Q: What does DFT-HSE06 give for a (010)-oriented surface of Ge3Se4 in C2/m, no. 12 (slab thickness = 9.3 Å)?
A: The calculated electronic band gap is 0.00 eV.

Task: estimate the DFT-HSE06 result for ZrTiPdIn in P4mm, no. 99.
Answer: calculated electronic band gap 0.00 eV

Task: estimate the evGW0@r2SCAN result for the (110) surface of LiI in Fm-3m (10.5 Å film).
Answer: calculated electronic band gap 6.27 eV
When bulk LiI (Fm-3m) is measured, the band gap is 5.9 eV.

Task: estimate the HSE12s result for a (101)-oriented surface of RbAuS2 in P4/mbm, no. 127 (slab thickness = 14.5 Å).
Answer: calculated electronic band gap 1.82 eV

Q: What does HISS give for a (11-20)-oriented surface of YSiO in R-3m, no. 166 (slab thickness = 9.4 Å)?
A: The calculated electronic band gap is 0.00 eV.

Task: estimate the DFT-HSE06 result for a (110)-oriented surface of YSO in Cmce, no. 64 (slab thickness = 5.1 Å).
Answer: calculated electronic band gap 3.34 eV

Q: What does DFT-PBEsol give for a (100) film of Ag4In5 (about 10 Å thick, with Sn for the outermost In)?
A: The calculated electronic band gap is 0.00 eV.

Q: What does DFT-HSE06 give for a (100)-oriented surface of BaFeSi3 in I4mm, no. 107 (slab thickness = 10.6 Å)?
A: The calculated electronic band gap is 0.00 eV.

Task: estimate the DFT-HSE06 result for the (10-11) surface of Nb6Ni7 in R-3m (8.2 Å film).
Answer: calculated electronic band gap 0.00 eV

Q: What does DFT-PBEsol give for Sc4SnBiN2 in P-6m2, no. 187?
A: The calculated electronic band gap is 0.00 eV.

Q: What does GLLB-SC give for a 2D sheet of cobalt(III) chloride in C2/m, no. 12 (number of layers: 2)?
A: The calculated electronic band gap is 2.38 eV.

Q: What does BEEF-vdW give for a (001)-oriented surface of Ti3Cu2Al4 in C2/m, no. 12 (slab thickness = 13.5 Å)?
A: The calculated electronic band gap is 0.00 eV.

Q: What does rev-vdW-DF2 give for PbSnTe2 in P21/m, no. 11?
A: The calculated electronic band gap is 0.33 eV.

Q: What does DFT (LDA) give for a (10-10)-oriented surface of Cs2BiF6 in P-3m1, no. 164 (slab thickness = 16.8 Å)?
A: The calculated electronic band gap is 0.00 eV.

Task: estimate the HSE12s result for a (110)-oriented surface of Pd2AuCu3 in P4/mmm, no. 123 (slab thickness = 8.6 Å).
Answer: calculated electronic band gap 0.00 eV

Q: What does HSE12s give for KPF6 in R-3?
A: The calculated electronic band gap is 10.78 eV.